BaYPt2Zn2 (P-3m1) was studied in r²SCAN, where its calculated energy gap including spin-orbit interaction equals 0.00 eV.
Within r²SCAN, tetragonal MnCoPt6 (P4/mmm) is found to have a calculated energy gap including spin-orbit interaction of 0.00 eV.